First-principles data

- bare Ru(0001), reaction HfCl4 → HfCl3* + Cl* at a full inhibitor layer of 1,3-diisopropylimidazol-2-ylidene (bound by IiPr → C9H15N2* + ½ H2; 1.9 per nm²), less one molecule per cell,, 1.57 nm² cell, gas at 10 Pa: transition-state theory on rev-vdW-DF2//r2SCAN+rVV10 (remark: not checked against measurements; with estimated vibrations) Arrhenius activation energy of the reaction from the adsorbed state at 250 °C 0.13 eV, log10 of the forward rate constant from the adsorbed state (s⁻¹) at 250 °C 11.8, log10 of the back-reaction rate constant in s⁻¹ at 250 °C 11.8, log₁₀ of the forward reaction rate per surface site (s⁻¹) at 250 °C, back reaction ignored 4.1
- bare W(110), reaction MoO2(acac)2 → C10H13MoO6* + H* (by C-H scission; MoO2(acac)2 = bis(acetylacetonato)dioxomolybdenum) at a full inhibitor layer of bis(dimethylamino)dimethylsilane (bound by SiMe2(NMe2)2 → SiC4H12N* + C2H6N*; 1.3 per nm²), less one molecule per cell,, 1.48 nm² cell, gas at 10 Pa: transition-state theory on optB88-vdW//r2SCAN+rVV10 (remark: not checked against measurements; with estimated vibrations) Arrhenius activation energy of the reaction from the adsorbed state at 250 °C 0.43 eV, log10 of the forward rate constant from the adsorbed state (s⁻¹) at 250 °C 9.0, log10 of the back-reaction rate constant in s⁻¹ at 250 °C 4.8, log10 of the reactive uptake coefficient at 250 °C 0.0
- chlorinated ($\bar{1}$11) face of monoclinic-phase HfO$_{2}$ with 2.3 singly coordinated and 6.9 bridging Cl ligands per nm², reaction Cl* + HfCp(NMe2)3 → NMe2* + Hf(C5H5)Cl(NMe2)2 (HfCp(NMe2)3 = (cyclopentadienyl)tris(dimethylamido)hafnium), at a gas pressure of 10 Pa, in a 1.31 nm² simulation cell: transition-state theory on HSE06-D3(BJ)//r2SCAN+rVV10 (remark: r2SCAN+rVV10 missed its lab check on sticking probabilities; includes the strain of a crowded layer) Arrhenius activation energy of the reaction from the adsorbed state at 250 °C 2.06 eV, log10 of the forward rate constant from the adsorbed state (s⁻¹) at 250 °C -8.9, log10 of the back-reaction rate constant in s⁻¹ at 250 °C -7.7, log10 of the reactive uptake coefficient at 250 °C -20.0
- bare Cu(111) slab, reaction Ru(tmm)(CO)3 → Ru(CO)3* + tmm* (Ru(tmm)(CO)3 = tricarbonyl(trimethylenemethane)ruthenium) at a full inhibitor layer of 1,3-diisopropylimidazol-2-ylidene (bound by IiPr → IiPr*; 1.3 per nm²), at a gas pressure of 10 Pa, in a 1.48 nm² simulation cell: transition-state theory on r2SCAN+rVV10 (remark: not checked against measurements; from a constrained structure, not a true saddle; the top may be a constrained point on the way into the layer; with estimated vibrations) Arrhenius activation energy of the reaction from the adsorbed state at 250 °C 1.17 eV, log10(ν / s⁻¹) of the reaction out of the adsorbed state at 250 °C 12.1, log10 of the forward rate constant from the adsorbed state (s⁻¹) at 250 °C 0.8, log10 of the back-reaction rate constant in s⁻¹ at 250 °C -2.7, log10 of the reactive uptake coefficient at 250 °C -13.2
- amorphous Al$_{2}$O$_{3}$ (7.2 OH nm⁻²) after the ligand exchange O-H* + RuCp2 → O-Ru(C$_{5}$H$_{5}$)* + CpH, reaction Ru(C5H5)* + H2 → RuH(C5H5)* + H* (with that H on an atom that held the fragment), at a gas pressure of 10 Pa, in a 1.11 nm² simulation cell: transition-state theory on optB88-vdW//r2SCAN+rVV10 (remark: not checked against measurements; a bond of the adsorbed molecule is much longer than in the gas; one patch of a glass that a learned potential made; the slab has a lower form) Arrhenius activation energy of the reaction from the adsorbed state at 250 °C 0.98 eV, log10 of the forward rate constant from the adsorbed state (s⁻¹) at 250 °C 3.8, log₁₀ of the forward reaction rate per surface site (s⁻¹) at 250 °C, back reaction ignored -6.5
- methyl-terminated amorphous SiO$_{2}$ with residual OH (2.8 Si-CH$_{3}$ and 1.4 OH per nm²), a model of SiOCH, reaction CCTBA → Co2(CO)5(C6H10)* + CO (CCTBA = dicobalt hexacarbonyl tert-butylacetylene) at a full inhibitor layer of (dimethylamino)trimethylsilane (bound by SiMe3(NMe2) + H* → SiC3H9* + C2H7N; 0.7 per nm²), at a gas pressure of 10 Pa, in a 1.45 nm² simulation cell: transition-state theory on ωB97M-V//r2SCAN+rVV10 (remark: not checked against measurements; its electronic state is in doubt; one patch of a glass that a learned potential made; the slab may have a lower form; with estimated vibrations) Arrhenius activation energy of the reaction from the adsorbed state at 250 °C 2.11 eV, log10 of the forward rate constant from the adsorbed state (s⁻¹) at 250 °C -8.9, log10 of the back-reaction rate constant in s⁻¹ at 250 °C 2.1, log10 of the reactive uptake coefficient at 250 °C -20.3
- TiN(111) surface with a full O monolayer at bulk-continuation N sites, one in three O present as O-H, reaction O-H* + Ru(C6H6)(chd) → O-Ru(C6H6)(chd·H)* (Ru(C6H6)(chd) = (benzene)(1,3-cyclohexadiene)ruthenium), at a gas pressure of 10 Pa, in a 0.93 nm² simulation cell: transition-state theory on rev-vdW-DF2//r2SCAN+rVV10 (remark: this method missed its lab check on sticking probabilities; a lower path may exist; the saddle may be that of another motion) Arrhenius activation energy of the reaction from the adsorbed state at 250 °C 1.51 eV, log10 of the forward rate constant from the adsorbed state (s⁻¹) at 250 °C -1.2, log10 of the back-reaction rate constant in s⁻¹ at 250 °C 4.9, log₁₀ of the forward reaction rate per surface site (s⁻¹) at 250 °C, back reaction ignored -7.9
- amorphous MoO$_{3}$ surface bearing 4.1 OH groups per square nanometer, a model of the native oxide on Mo metal, reaction [C2H5O]* + HfCl4 → Cl* + [C2H5O]HfCl3 at a full inhibitor layer of ethanol (bound by EtOH + OH* → C2H5O* + H2O; 3.4 per nm²), at a gas pressure of 10 Pa, in a 1.46 nm² simulation cell: transition-state theory on optB88-vdW//r2SCAN+rVV10 (remark: not checked against measurements; from a constrained structure, not a true saddle; one patch of a glass that a learned potential made; with estimated vibrations) Arrhenius activation energy of the reaction from the adsorbed state at 250 °C 1.09 eV, log10 of the forward rate constant from the adsorbed state (s⁻¹) at 250 °C 2.6, log10 of the back-reaction rate constant in s⁻¹ at 250 °C 9.2, log10 of the reactive uptake coefficient at 250 °C -0.1
- bare Ir(111) slab, reaction MoCl5 → MoCl4* + Cl* at a full inhibitor layer of (dimethylamino)trimethylsilane (bound by SiMe3(NMe2) → SiC5H14N* + ½ H2; 1.9 per nm²), less one molecule per cell,, at a gas pressure of 10 Pa, in a 1.59 nm² simulation cell: transition-state theory on r2SCAN+rVV10 (remark: not checked against measurements; with estimated vibrations) Arrhenius activation energy of the reaction from the adsorbed state at 400 °C 0.28 eV, log10(ν / s⁻¹) of the reaction out of the adsorbed state at 400 °C 13.2, log10 of the forward rate constant from the adsorbed state (s⁻¹) at 400 °C 11.1, log10 of the back-reaction rate constant in s⁻¹ at 400 °C 9.5, log₁₀ of the forward reaction rate per surface site (s⁻¹) at 400 °C, back reaction ignored 4.1